Computed values

r²SCAN run on K2AuBr4 (P4/mmm) finished: formation energy per atom = -1.33 eV per atom
BEEF-vdW run on MgZrPtAg (F-43m), substitutional tantalum impurity at the zirconium site (Ta_Zr), 1 out of 8 finished: density of states N(E) averaged over approximately E_F ± 0.4 eV = 0.639 states/eV per atom
r²SCAN run on YScN2 (R-3m), (10-10) surface, 3.8 Å film finished: VBM depth below vacuum = 3.57 eV
HISS run on MgGa8 (I4/mmm) finished: computed energy band gap = 0.00 eV
GGA-PBEsol run on In4P2AsSb (Cm), substitutional selenium impurity at the arsenic site (Se_As) (site 2 of 2), 1 out of 4 (remark: doubtful) finished: ΔE_sub = -0.15 eV
GGA-PBEsol run on In5GaP6 (C2), neutral phosphorus monovacancy (V_P) (site 1 of 3), 36 atoms per supercell, pure elements as reference (remark: doubtful: it relaxed to a cell whose proportions differ from the given one's by over 8%) finished: defect formation enthalpy ΔH_f = 2.42 eV
HSE06 run on Y2CdGe2 (P4/mbm), Au substituting for Cd, 1 in 6 (remark: doubtful: it includes the strain energy of another functional's geometry) finished: ΔE_sub = -0.21 eV
SevenNet-l3i5+D3(BJ) (machine-learned potential) run on Sr2Ca2SbBiO(100) slab (I4mm), 9.5 Å thick finished: surface formation energy = 0.84 J/m^2